We ran DFT (r2SCAN) on La2Pt6SnB (space group R-3m) and found that its DOS at the Fermi level is 0.48 per eV per atom.

We ran DFT (r2SCAN) on Na2TeF6 (space group P-31m) and found that its me* is 1.30 m_0.

When CaMn2P2 (space group I4/mmm) is calculated with DFT (r2SCAN), the ΔHf is -0.9 eV per atom.

When RbTl2BSe3 (space group P2_1/m) is calculated with r2SCAN+rVV10, the avg. Bader charge (Rb) is 0.81 e, the avg. Bader charge (Tl) is 0.50 e, the avg. Bader charge (B) is 0.94 e and the avg. Bader charge (Se) is -0.92 e.

When KSr3IrO6 (space group R-3c) is calculated with DFT (r2SCAN), the maximum local spin magnetic moment μ_spin within a sphere is 0.84 Bohr magnetons, the average spin splitting in the highest 1 eV of occupied states is 0.003 eV, the mean spin-splitting energy over the first 1 eV of the unoccupied bands is 0.004 eV and the relative energy of the lowest-lying non-altermagnetic spin structure (lowest altermagnet taken as zero) is 4.5 meV per magnetic atom.

When theta-Al2O3 is calculated with GW (G0W0@r2SCAN), the calculated direct band gap is 8.44 eV, the spectral weight of the quasiparticle peak at the VBM is 0.81 and the Z(CBM) is 0.86. As measured, Al2O3 (α, R-3c) has a band gap of 8.8 eV (direct).

When HfMnFe4 (space group F-43m) is calculated with DFT (r2SCAN), the net magnetization is 1.9 μB per atom.

We ran r2SCAN+rVV10 on Ag3Cl8 (space group C2/m) and found that its mean Bader atomic volume of silver is 18.0 Å³ and its mean Bader atomic volume of chlorine is 27.1 Å³.